Computed values

When Zn2Ge2PAs3 (P1) (+2% uniaxial strain along [100], other dimensions held) is calculated with PBEsol, the energy relative to the unstrained structure is 3.091 meV/atom and the uniaxial stress (tension positive) is 2.416 GPa.
When CuHgTlTe₃ (Cm, no. 8) (on the lattice of CuHgInTe3) is calculated with MACE-MPA-0 (machine-learned potential), the modulus of rigidity (Hill average) is 11.94 GPa, the Young's modulus (Voigt–Reuss–Hill average) is 32.59 GPa, the isotropic Poisson ratio (VRH) is 0.364, the polycrystalline longitudinal elastic wave velocity v_l is 2.808 km/s, the shear sound speed (polycrystalline) is 1.297 km/s and the θ_D from elastic constants is 135.3 K.
When C₄H₉NO₂S (P1̄, no. 2) is calculated with evGW@r2SCAN, the calculated direct band gap is 8.821 eV.
We ran r²SCAN on CaPtGa₆ (P4/mmm, no. 123) (+0.5% biaxial strain in the (001) plane) and found that its cell length a is 4.316 angstrom, its unit cell dimension c is 8.124 angstrom, its ρ is 7.171 g/cm3, its mean nearest-neighbour (NN) spacing is 2.624 angstrom, its shortest center-to-vertex distance in the Ca coordination polyhedron is 3.284 angstrom and its longest Ca bond length in the first coordination shell is 3.427 angstrom.